DFT results

When CaCu2Ge2 (I4/mmm, tetragonal) is calculated with WC, the density of states within about 0.2 eV of the Fermi level is 0.307 states/eV per atom. We ran r²SCAN on Hf2NbO6 (P-3m1, trigonal) (+3% biaxial strain in the (0001) plane) (remark: doubtful: the average over energy may be far from the value at the Fermi level itself, and can even change the other way) and found that its density of states within about 0.2 eV of the Fermi level is 0.729 states/eV per atom.